Formula & Symmetry & System & Theory & Remark & Specific surface energy [J m-2] \\
\hline
ZrTa$_{2}$WC$_{4}$ & R3m, rhombohedral & (11-20) face, 7.9 Å thick layer & DFT-PBEsol & - & 3.4 \\
LiSr$_{2}$RuO$_{6}$ & I4/m, tetragonal & (100) face, 8.2 Å thick layer & SevenNet-l3i5 (machine-learned potential) & doubtful: the cells may differ in a second way, such as a distortion that only some of them made, so their differences needn't come from the stated change & 0.6 \\
Ca$_{4}$PtAu & C2/c, monoclinic & (001) face, 8.2 Å thick layer & DFT-HSE06 & doubtful: it includes the strain energy of another functional's geometry & 0.7 \\
lithia & Fm-3m, cubic & (110) face, 8.1 Å thick layer & rigid-ion Morse (force field) & - & 0.9 \\